Simulation summary

Task: estimate the r2SCAN+D3(BJ) result for In₂Al₅P₃Sb₄ in R3m (remark: doubtful: the gap is so narrow that the bands may be inverted).
Answer: me* 0.16 m_e

Task: estimate the GAM result for NaInH₄ in Cmcm (remark: doubtful: it relaxed to a cell whose proportions differ from the given one's by over 8%).
Answer: me* 0.88 m_e

Task: estimate the DFT-r2SCAN result for NaCdP in P6₃/mmc.
Answer: me* 0.08 m_e

Q: What does mBEEF give for CsLiS in R-3m?
A: The me* is 0.60 m_e.

Task: estimate the DFT-PBEsol result for TlNbO4 in P2/c.
Answer: me* 0.88 m_e

Q: What does DFT-r2SCAN give for Cd₄S₂SeTe in Cm?
A: The me* is 0.12 m_e.

Task: estimate the DFT-r2SCAN result for MgZn₂S₂Te in P3m1.
Answer: me* 0.20 m_e

Task: estimate the TASK result for Pb₃CdSe₄ in C2/m (remark: doubtful).
Answer: me* 0.21 m_e